DFT results

Task: estimate the LDA result for COSe (R3m).
Answer: calculated Eg (direct) 3.670 eV

Task: estimate the evGW@r²SCAN result for SnS₂ (P6̄m2, hexagonal).
Answer: calculated Eg (direct) 1.577 eV and optical transition energy (median) 6.336 eV
Experimentally, SnS2 (CdI2 type (C6), P-3m1) has a smallest direct gap of 2.88 eV (direct transition, optical absorption).

Task: estimate the r2SCAN result for thortveitite-type In2Ge2O7 (C2/m) (-2.4% biaxial strain in the (100) plane).
Answer: calculated Eg (direct) 2.767 eV
In experiments on unstrained In2Ge2O7 (C2/m), the band gap is 4.43 eV.

Q: What does revPBE0 give for AgH4C2N3Se2 (P21/c)?
A: The calculated Eg (direct) is 3.921 eV.

Q: What does HSE06 give for MgBeSi₂As₄ (I4̄, tetragonal) (under biaxial strain of -3% in the (001) plane)?
A: The calculated Eg (direct) is 1.820 eV, the directionally averaged hole effective mass (harmonic mean) is 0.266 m₀, the strain energy is 14.87 meV per atom and the mean biaxial stress (tension positive) is -3.886 GPa.

Q: What does MN15 give for tetragonal BaTiO₃ (+5.4% [100]/[001] shear strain)?
A: The calculated Eg (direct) is 5.633 eV and the optical transition energy (median) is 10.81 eV.
As measured, unstrained BaTiO3 (tetragonal, P4mm) has a smallest direct gap of 3.13 eV (single crystal, 298 K, from k^2 extrapolation, optical absorption edge).

Task: estimate the HSE06+D3 result for C₄H₆N₆O₃ (C2/c, monoclinic) (under biaxial strain of -1.2% in the (001) plane).
Answer: calculated Eg (direct) 3.343 eV

Task: estimate the HSE06 result for K₂InYI₆ (R3, rhombohedral).
Answer: calculated Eg (direct) 3.560 eV and directionally averaged hole effective mass (harmonic mean) 1.172 m₀